DFT results

ωB97X-D3(BJ) run on gaseous ZrF3(NMe2)⁻, doublet, anion of: (dimethylamido)trifluorozirconium finished: distance between the central Zr atom and a coordinating F atom = 1.997 Å, Zr–N separation = 2.115 Å, smallest F–Zr–F valence angle = 95 °, widest F–Zr–F angle = 158 °, smallest ∠(F–Zr–N) = 92 °, maximum bond angle θ(F-Zr-N) = 142 °
ωB97X-D3(BJ) run on gaseous ZrF3(NH2)⁻, doublet, anion of: amidotrifluorozirconium finished: distance between the central Zr atom and a coordinating F atom = 1.995 Å, Zr–N separation = 2.106 Å, smallest F–Zr–F valence angle = 94 °, widest F–Zr–F angle = 163 °, smallest ∠(F–Zr–N) = 91 °, maximum bond angle θ(F-Zr-N) = 140 °
ωB97X-D3(BJ) run on activated complex in the gas-phase protolytic reaction between ZrF4 and HCl that yields ZrClF3 and HF, on the singlet potential energy surface finished: length of the breaking Zr–F bond = 2.11 Å, order of the breaking zirconium-fluorine bond from Mayer analysis = 0.49, length of the breaking H–Cl bond = 1.50 Å, order of the breaking hydrogen-chlorine bond from Mayer analysis = 0.55, forming Zr–Cl bond length = 2.65 Å, Mayer bond order (MBO) of the Zr–Cl bond being formed = 0.51
ωB97X-D3(BJ) run on gaseous ZrFCl⁺, doublet, cation of: chlorofluorozirconium finished: Zr–F separation = 1.842 Å, Zr–Cl separation = 2.258 Å, angle between the Zr–Cl and Zr–F bonds = 116 °
PBE0-D3(BJ) run on gaseous ZrF4(NH3) finished: d(Zr-F), centre to ligand = 1.915 Å, d(Zr-N), centre to ligand = 2.458 Å, q_IAO of the central Zr = 1.93 e, Bader partial charge on the Zr centre = 2.79 e
ωB97X-D3(BJ) run on product complex (PC) for the ligand exchange ZrF4(g) + Al(C2H5)3(g) → Zr(C2H5)F3(g) + Al(C2H5)2F(g), spin-zero state finished: Zr-F internuclear distance for the bond broken in going from reactants to products = 2.15 Å, Zr–F Mayer BO (bond cleaved in the reaction) = 0.38, Al-C internuclear distance for the bond broken in going from reactants to products = 4.36 Å, Al–C Mayer BO (bond cleaved in the reaction) = 0.00, Zr-C bond distance (bond that forms during the reaction) = 2.18 Å, Mayer bond order (MBO) of the Zr–C bond created during the reaction = 1.03
ωB97X-D3(BJ) run on gaseous ZrF2(NH2)⁻, singlet, anion of: amidodifluorozirconium finished: distance between the central Zr atom and a coordinating F atom = 1.953 Å, Zr–N separation = 2.067 Å, angle F-Zr-F = 123 °, smallest ∠(F–Zr–N) = 118 °, maximum bond angle θ(F-Zr-N) = 119 °
ωB97X-D3(BJ) run on transition state for gas-phase ligand exchange between ZrF4 and Si2H6 to give ZrHF3 and SiH3SiH2F, on the singlet potential energy surface finished: length of the breaking Zr–F bond = 2.16 Å, order of the breaking zirconium-fluorine bond from Mayer analysis = 0.36, length of the breaking Si–H bond = 1.71 Å, order of the breaking silicon-hydrogen bond from Mayer analysis = 0.49, forming Zr–H bond length = 1.99 Å, Mayer bond order (MBO) of the Zr–H bond being formed = 0.43